DFT results

crystal	symmetry	case	theory	result
RbCrSnS4	Pm	-	r²SCAN+rVV10	me* along a 0.41 mₑ; electron effective mass along b 0.60 mₑ; out-of-plane (⊥ ab) electron effective mass m* 5.6 mₑ
Pd2AgGa2	#127	-	r²SCAN	volume 15.4 Å3/atom
Rb2NpCl4F2	C2/m	-	HSE06	calculated smallest direct band-gap energy Eg,dir 3.83 eV
Sc3CuSi3	#12	-	r²SCAN	reflectance at 450 nm 48 %; reflectance at 550 nm 47 %; reflectance at 633 nm 46 %; reflectance at 650 nm 46 %
NaCu2F8	#12	-	r²SCAN	calculated band gap of the insulating spin channel 1.17 eV
Y2Au4Zn3	#64	-	r²SCAN	reflectance at 450 nm 58 %; reflectance at 550 nm 63 %; reflectance at 633 nm 67 %; reflectance at 650 nm 67 %
Sb3Te	#63	Mössbauer signal from 121Sb nuclei	r²SCAN+rVV10	average Mössbauer isomer shift (IS) referenced to InSb -3.12 mm/s
CaLaFeO4	#20	-	r²SCAN+U	electron effective mass along b 4.7 mₑ; me* along a 9.6 mₑ; c-axis electron effective mass 14 mₑ
LaCeO2Se	#156	-	r²SCAN	closest Ce–O contact distance 2.38 Å; closest La–O contact distance 2.40 Å; closest Ce–Se contact distance 3.11 Å
BiNbO4	C2/c	-	r²SCAN shifted to the HSE06 gap	refractive index for 589 nm light polarised at an angle of 49° to the a-axis 2.38; real part of the refractive index for E ∥ b at 589 nm 2.41; refractive index at 38° from [001] at a wavelength of 589 nm 2.61
Sc3Rh2In	#123	-	r²SCAN	average interband ε₂ between 800 and 2500 nm 36
Cs2Sc2ZrS6	#12	-	r²SCAN+rVV10	rate of change of the band gap with pressure -49.2 meV/GPa; calculated slope of Eg versus the natural logarithm of volume 2.16 eV; calculated change in the smallest direct energy gap per unit volumetric strain 0.46 eV; inverse volume compressibility 43.9 GPa
Ca3Pd3Ge	#63	-	r²SCAN	volume-normalised absorption cross-section of a small spherical particle in water over 400–700 nm 30 μm²/μm³; volume-normalised absorption cross-section of a small spherical particle in water over 700–1350 nm 5.9 μm²/μm³
Mg2HfZr9	#123	-	r²SCAN	L* (CIELAB colour) 80; CIELAB red-green coordinate a* 2; CIE b* 2; C* value in CIELAB color space 3
Hf2TiAuN	#123	-	r²SCAN	largest sphere-integrated spin magnetisation 0.48 Bohr magnetons
LaRuGe2	#62	Mössbauer signal from 99Ru nuclei	r²SCAN	Ru isomer shift relative to Ru metal -0.45 mm/s; e²qQ for Ru -0.34 mm/s; Ru-site Vzz -4.37 ×10²¹ V/m²; quadrupole asymmetry parameter for ruthenium 0.19